First-principles data

When a neutral Zr vacancy in Zr2V2C3 (C2/m) (Zr-rich) is calculated with r²SCAN (remark: ends as V on Zr's site, 4.4 Å from a vacancy of V), the net magnetic moment change Δμ is 0.0 μB. We ran r2SCAN+rVV10 on a neutral vacancy on the antimony sublattice (V_Sb) in BaCuSb (P63/mmc) (antimony-rich environment) (remark: ends as Cu on Sb's site beside a vacancy of Cu) and found that its net magnetic moment change Δμ is 0.0 μB. When a neutral vacancy on the indium sublattice (V_In) in In4As3P (P-43m) (indium-rich environment) is calculated with r2SCAN+rVV10 (remark: ends as As on In's site beside a vacancy of As), the net magnetic moment change Δμ is 0.9 μB. When a neutral vacancy on the cadmium sublattice (V_Cd) in Cd3ZnSe4 (P-43m) (cadmium-rich environment) is calculated with r2SCAN+rVV10, the net magnetic moment change Δμ is 0.0 μB. When a neutral vacancy on the zirconium sublattice (V_Zr) in MoSi2-type Zr2Pd (I4/mmm) (zirconium-rich environment) is calculated with r²SCAN (remark: ends as Pd on Zr's site, 3.7 Å from a vacancy of Pd), the net magnetic moment change Δμ is 0.0 μB. When a neutral vacancy on the platinum sublattice (V_Pt) in gamma′-Fe3PtN (platinum-rich environment) is calculated with r²SCAN (remark: ends as Fe on Pt's site beside a vacancy of Fe), the net magnetic moment change Δμ is 0.2 μB. We ran r²SCAN on a neutral vacancy on the calcium sublattice (V_Ca) in Ca2AuN (Cmcm) (4c site (0, 0.28, 0.25), under Ca-rich conditions) (remark: ends as Au on Ca's site beside a vacancy of Au) and found that its net magnetic moment change Δμ is 0.0 μB. When a neutral vacancy on the niobium sublattice (V_Nb) in NiNb3S6 (P6322) (2a position, fractional coordinates 0, 0, 0, niobium-rich environment) is calculated with r²SCAN (remark: ends as Ni on Nb's site, 4.5 Å from a vacancy of Ni), the net magnetic moment change Δμ is 1.7 μB. We ran r²SCAN on a neutral vacancy on the gallium sublattice (V_Ga) in Hf6NiGa2 (P-62m) (gallium-rich environment) (remark: ends as Ni on Ga's site, 4.8 Å from a vacancy of Ni) and found that its net magnetic moment change Δμ is 0.0 μB. We ran r2SCAN+rVV10 on a neutral vacancy on the indium sublattice (V_In) in luzonite-type In3GaAs4 (P-43m) (indium-rich environment) (remark: ends as As on In's site beside a vacancy of As) and found that its net magnetic moment change Δμ is 0.9 μB. When a neutral vacancy on the zirconium sublattice (V_Zr) in C15 ZrMo2 (Fd-3m) (zirconium-rich environment) is calculated with r²SCAN (remark: ends as Mo on Zr's site beside a vacancy of Mo), the net magnetic moment change Δμ is 0.0 μB. When a neutral vacancy on the titanium sublattice (V_Ti) in monoclinic bismuth titanate (2a position, fractional coordinates 0.83, 0.25, 0.49, titanium-rich environment) is calculated with r²SCAN, the net magnetic moment change Δμ is 2 μB.